Formula	Symmetry	Method	Energy of mixing ΔE_mix (reference states: K₂NaLiTe₂ and Rb₂NaLiTe₂, both in space group P4̄m2) [meV/atom]
Rb3KNa2Li2Te4	Fmm2	PBEsol	1.659